Calculated properties

hexasodium disilicate (Na6Si2O7) (space group P2/c), biaxial ε_∥ = -1%, (001) plane
functional: GGA-PBEsol
average volume per atom: 13.2 Å3/atom

S6Y5 (space group C2/m)
functional: r²SCAN
average volume per atom: 22.8 Å3/atom

NbSe8Ta2W (space group Pmm2), biaxial ε_∥ = +1.5%, (010) plane
functional: r2SCAN+rVV10
average volume per atom: 22.6 Å3/atom

Au2Ba2SeTe2 (space group C2/m)
functional: PET-OMat-S (machine-learned potential)
average volume per atom: 36.3 Å3/atom